When N_O in a-InGaZnO4 (first shell of the O site before the defect is introduced: Ga at 1.82 Å, In at 2.10 and 2.11 Å) is calculated with DD-PBE0 (remark: a learned potential made the glass; not checked against measurements, and a related check on crystals missed; one site in one model), the ΔE_rxn of O vacancy filling (½N2 reference, charge 0 → -1, EF = EC, negative when favored) is 0.37 eV and the ΔE_rxn of O vacancy filling (½N2 reference, charge +2 → -1, EF = EC, negative when favored) is -0.70 eV.